A surface Hf atom (bonded to 6 O, and to N of the adsorbate; 1.6 Å below the adsorbate-free surface's top heavy atom) beside the adsorbed product of the step (O)2Hf(NMe2)2* + H2O → (O)2Hf(NMe2)(OH)* + HNMe2 (earlier: Hf(NMe2)4 binds at O-H and loses NMe2 as HNMe2, then the grafted group loses NMe2 as HNMe2 to another O-H) on hydroxylated monoclinic HfO<sub>2</sub>(-111) surface (2.3 terminal OH/nm², 2.3 bridging OH/nm²) (coverage 0.76 per nm²) was studied in r2SCAN on r2SCAN+rVV10 geometries (remark: the product may have lower forms), where its Bader charge of Hf (ground state) equals 2.62 e and its Bader charge of Hf (with the core hole, counting its charge) equals 2.73 e.